Calculations on CuKTe2Zn (space group I-4m2, no. 119) with r²SCAN yield a density of 5.15 g/cm³, an energy above competing phases of 37 meV/atom and a cohesive energy of 2.78 eV/atom. In the lab, CuKTe2Zn (tetragonal, I4/mmm) shows a density of 5.172 g/cm³ (calculated from X-ray cell).
Calculations on CaBe2N2 (space group P-3m1) with HSE06, on the structure from HSE06, of the electrons alone yield a refractive index in HSE06 of 2.223 and a birefringence in HSE06 of 0.091.